Computed values

ZnHf5 (P-62m) was studied in rVV10 (remark: doubtful: it includes the strain energy of another functional's geometry), where its energy of formation equals 0.03 eV/atom.
FeInB2O6 (R-3) (-1% [11-20] uniaxial strain) was studied in DFT (PBEsol) (remark: not the ground state), where its lowest optical phonon at the zone centre (negative if imaginary) equals 167.7 cm⁻¹.
Experiment gives LaNi2B2C (I4/mmm) a = 3.793 Å (298 K). LaNi2B2C (I4/mmm) was studied in DFT (PBEsol), where its lattice constant a equals 3.747 Å, its lattice constant c equals 9.724 Å, its density equals 7.054 g/cm³ and its mean distance to the nearest neighbour equals 1.886 Å.
NbSi5Mo2Ru4 (I4/mmm) was studied in PET-OMAD-S (machine-learned potential), where its volume equals 13.3 Å³/atom.